Mo at the Σ5 CSL twist boundary on the (001) plane of fcc Rh, 1.38 solute atoms per nm² by GGA-PBEsol (remark: the same calculation in r2SCAN missed its lab check) -> impurity segregation energy at its preferred segregation site, relative to its preferred site in bulk rhodium (negative if bound) -0.17 eV